Task: estimate the r²SCAN result for gamma-TaNO (-3% [001] uniaxial strain).
Answer: longest distance from Ta to its first shell of neighbours 2.324 Å and mean transverse strain 0.962 %